{"formula": "rhombohedral In2TeSe", "sg": "R3m, no. 160", "case": "2D sheet, 1-layer slab", "xc": "PBE+D4", "remark": "doubtful", "ionization potential (IP) [eV]": 5.3}
{"formula": "wurtzite silicon carbide", "case": "neutral V_C center, carbon-rich, 36 atoms/cell", "xc": "PBEsol", "E_form [eV]": 4.6}
{"formula": "GeSb2Se2Te2", "sg": "R3m", "case": "neutral F interstitial, 28-atom cell, from the pure elements", "xc": "vdW-DF2", "remark": "doubtful: it includes the strain energy of another functional's geometry", "E_form [eV]": -1.7}
{"formula": "hexagonal LaAuGe", "sg": "P63mc, no. 186", "case": "Al_Ge center, 12.5% Al-doped", "xc": "r²SCAN", "a [Å]": 4.500, "unit-cell parameter c [Å]": 8.171, "average bond length at the dopant site (3 nearest neighbors) [Å]": 2.553, "ΔV/V (per-atom volumes) [%]": 0.148}
{"formula": "cubic ScTi3N4", "sg": "Pm-3m, no. 221", "case": "neutral V_Ti center, 32-atom supercell, elemental reference states", "xc": "PET-MAD-S 1.6 (machine-learned potential)", "E_form [eV]": 3.9}
{"formula": "hexagonal AgCuAl2O4", "sg": "P-6m2, no. 187", "xc": "vdW-DF-cx", "cell volume per atom [Å3/atom]": 11}
{"formula": "rock salt zinc(II) oxide (001)", "sg": "Fm-3m, no. 225", "case": "slab thickness = 8.7 Å", "xc": "HSE06@PBE", "ionization potential (IP) [eV]": 6.6, "experimental value": "ZnO (P63mc): ionisation energy 7.47 eV (valence band maximum relative to vacuum)"}
{"formula": "MnCoAlSi", "sg": "F-43m", "case": "(110) surface, 4.0 Å film", "xc": "PBEsol", "remark": "doubtful", "mean NN distance [Å]": 2.377, "separation of the film's two opposite outermost atomic planes [Å]": 2.571, "shortest interatomic distance [Å]": 2.326}
{"formula": "TiAl", "sg": "C2/m", "case": "(010) surface, 4.4 Å film", "xc": "PBEsol", "N(E) within ~0.2 eV of E_F [states/eV per atom]": 0.930}
{"formula": "tetragonal FeNiZnSn (110)", "sg": "P4mm, no. 99", "case": "slab thickness = 6.4 Å", "xc": "WC", "E_vac − E_F [eV]": 4.3}
{"formula": "tetragonal Cu2STe", "sg": "P4mm, no. 99", "case": "2D sheet, 2 ML", "xc": "PBE+D3", "N(E) within ~0.2 eV of E_F [states/eV per atom]": 0.674}
{"formula": "BiScInSbTe6", "case": "2D sheet", "xc": "HSE06", "remark": "doubtful: it includes the strain energy of another functional's geometry", "mixing energy relative to isostructural BiIn2SbTe6 and BiSc2SbTe6 sheets [meV atom⁻¹]": 4.884}
{"formula": "VNbC2", "sg": "P-6m2", "case": "S substituting for C, 1 in 18", "xc": "r²SCAN", "N(E) within ~0.4 eV of E_F [states/eV per atom]": 0.688}
{"formula": "rhombohedral CdHgSTe", "sg": "R3m, no. 160", "case": "neutral Cd_i center, 28-atom supercell, elemental reference states", "xc": "revTPSS", "remark": "doubtful: it includes the strain energy of another functional's geometry", "E_form [eV]": 0.7}
{"formula": "trigonal HgZnSeTe", "sg": "P3m1, no. 156", "xc": "LDA", "cell volume per atom [Å3/atom]": 28}
{"formula": "orthorhombic TaTi2NbO8", "sg": "Pmmm, no. 47", "xc": "HSE06", "highest spin magnetic moment among all atomic sites [μB]": 0.624}